First-principles data

Mg2SnGeAs3P in P1 | DFT-PBEsol (remark: doubtful) | orientationally averaged electronic relative permittivity εr,∞ 11.43 | polarization-averaged long-wavelength refractive index 3.381
Sr4OSe3 in R-3m | DFT-PBEsol (remark: doubtful: differences from other cells or methods may come from unequal k-meshes, smearings or other settings) | orientationally averaged electronic relative permittivity εr,∞ 5.290